Calculated properties

clean Si0.5Ge0.5(100) p(2x2) slab with tilted dimers, recoil ejection of Ge from the surface, Ge given 9.73 eV along the outward surface normal, 3 Ge-Ge and 1 Ge-Si bonds to the rest of the surface, Δz = 1.50 Å below the highest atom, 1.22 nm² cell, 0 K, single run by r²SCAN molecular dynamics -> force on Ge at 10.19 fs (positive back toward the surface) 2.83 eV/Å, force on Ge at 21.73 fs (positive back toward the surface) 2.95 eV/Å, force on Ge at 34.34 fs (positive back toward the surface) 1.93 eV/Å, force on Ge at 45.49 fs (positive back toward the surface) 1.26 eV/Å, force on Ge at 59.56 fs (positive back toward the surface) 1.60 eV/Å, force on Ge at 74.88 fs (positive back toward the surface) 1.95 eV/Å